At the RPBE level, W on the Si sublattice at the (131) twin in C54 TiSi2 (areal solute density 1.37 atoms/nm², lattice parameters ordered a < b < c) (remark: not checked against measurements) shows a most-stable-site segregation energy, bulk TiSi2 same-site reference, negative when bound of -0.82 eV.
According to r²SCAN-D4//ωB97X-D3(BJ), the vapor-phase conversion of SiHCl3 and GeH3 into SiHCl2 and GeH3Cl by an abstraction mechanism (remark: the same calculation in ωB97M-V missed its lab check on activation energies) has an activation enthalpy ΔH‡ at 298 K for the doublet pathway from isolated reactants of 67.8 kJ mol⁻¹.
According to harmonic transition-state theory on r²SCAN+rVV10//rev-vdW-DF2, the reaction Ni(EtCp)2* → Ni(cyclo[C(CHCH3)CHCHCHCH])(EtCp)* + H* on Ni/Si-terminated NiSi(111) precovered with 3.9 CH3 per nm² (slab cell with a surface area of 1.54 nm²) (remark: the same calculation in rev-vdW-DF2 missed its lab check on clean surfaces' barriers; any barrier to entering the layer is left out; may be too fast, as any rise to the separated fragments isn't counted) has a decadic logarithm of the reactive sticking coefficient at 300 °C in the absence of blocking by the layer of -3.3.
According to RPBE + defect scattering theory, the V_Ti–C_i center in Ti5Si3 [No. 193] (Ti(4d) vacancy) (remark: not checked against measurements; only the initial slope, as a whole at.% may add far less; only metastable, as the same atoms are lower as a pair) has a Δρ0,avg/c in the dilute limit of 122 μΩ cm per at.%.
At the r²SCAN on r²SCAN+rVV10 geometries level, the reaction Si-C + H2S → Si-SH + H-C of one molecule with one Si-C bond in hydrogen-free a-SiOC containing 9 at.% carbon (Si42C10O64 cell) (site-averaged over 3 representative bonds) (remark: the same calculation in r2SCAN+rVV10 missed its lab check on reaction energies; the glass is a bond-switching model; many such bonds gave no path) shows an energy change on reaction, starting from the free gas and the gas-free glass (negative when favoured) of 1.44 eV.
At the DD-PBE0 level, fluorine incorporated in place of oxygen in an amorphous oxide of In, Ga and Zn in the atomic ratio 10:1:1 (O site with bonds to Ga (1.86, 1.87 Å) and Zn (1.97 Å) before defect formation, εF at the CBM, μ = ½E(F2) and ½E(O2)) (remark: a learned potential made the glass; not checked against measurements; one site in one model; includes a lasting rearrangement of the glass) shows a defect formation energy E^f[X^q] for q = +1 of -1.48 eV.
According to r2SCAN, hydrogen interstitial defect in a-In-Si-O, In/Si = 14/1 (remark: a learned potential made the glass; not checked against measurements) has a standard deviation among sites of the lowest single-hop oxygen-to-oxygen proton hopping barrier, charge state +1 of 0.14 eV.
At the rev-vdW-DF2 level, polar α-In2Se3-type monolayer Ga2Se3 carrying a GaSe-type AlSe monolayer on top ((1×1)/(1×1) cell, polar layer strained to fit, dipole directed at the GaSe-type AlSe on the fourfold-metal side) (remark: not checked against measurements) shows a valence band edge referenced to the upper vacuum level of -4.906 eV and a CBM vs. vacuum (top surface) of -4.127 eV.